SevenNet-l3i5 (machine-learned potential) predicts that red lead (100) in Pbam (t_film = 6.8 Å) has a surface energy of 0.24 J/m².
r2SCAN+rVV10 predicts that MnSbSe2Br (001) in Pnma (t_film = 12.7 Å) (remark: not the ground state; doubtful: it includes the strain energy of another functional's geometry) has a surface energy of 0.34 J/m².
PBEsol predicts that ordered HgSe0.4Te0.6 (100) in I-4m2 (t_film = 9.0 Å) has a surface energy of 0.17 J/m².
HSEsol gives BiScSr2O6 (11-20) in R-3 (t_film = 11.6 Å) (remark: doubtful: it includes the strain energy of another functional's geometry) a surface energy of 1.22 J/m².
r2SCAN predicts that Sr3AsBi (100) in Pmmn (t_film = 9.6 Å) has a surface energy of 0.72 J/m².
LDA predicts that AlAg3La (100) in I4mm (t_film = 8.6 Å) (remark: doubtful: it includes the strain energy of another functional's geometry) has a surface energy of 1.07 J/m².
HSE06 predicts that AuSb (110) in Fm-3m (t_film = 6.0 Å) (remark: doubtful: it includes the strain energy of another functional's geometry) has a surface energy of 0.52 J/m².
r2SCAN predicts that the (110) surface of Ag4Cu in I4/m (13.4 Å film) has a surface energy of 1.13 J/m².
PET-MAD-S 1.6 (machine-learned potential) gives Fr2Se3 (110) in Cmc2_1 (t_film = 6.5 Å) a surface energy of 0.21 J/m².
LDA predicts that the (100) surface of CdHg4S2Se3 in I-4m2 (4.3 Å film) (remark: doubtful: it includes the strain energy of another functional's geometry) has a surface energy of 0.36 J/m².
PBEsol gives Rh3GeBi2 (100) in Cmc2_1 (t_film = 17.4 Å) a surface energy of 0.91 J/m².
vdW-DF3-opt1 gives Ga2InTe4 (101) in I-42m (t_film = 16.3 Å) (remark: doubtful: it includes the strain energy of another functional's geometry) a surface energy of 0.36 J/m².
r2SCAN predicts that MoTiGe4 (110) in F222 (t_film = 6.4 Å) has a surface energy of 1.18 J/m².
HISS gives ZnBeGe2As4 (100) in I-42m (t_film = 8.3 Å) (remark: doubtful: it includes the strain energy of another functional's geometry) a surface energy of 1.19 J/m².
HISS+SOC gives Hf2CN4 (10-11) in P-3m1 (t_film = 11.3 Å) (remark: doubtful: it includes the strain energy of another functional's geometry) a surface energy of 1.05 J/m².
optPBE-vdW predicts that the (001) surface of Zr4TaN4 in I4/m (9.2 Å film) (remark: doubtful: it includes the strain energy of another functional's geometry) has a surface energy of 1.71 J/m².